{"formula": "Ca2MnB10", "sg": "Pbam", "xc": "r2SCAN", "net spin moment [Bohr magnetons per atom]": 0.00}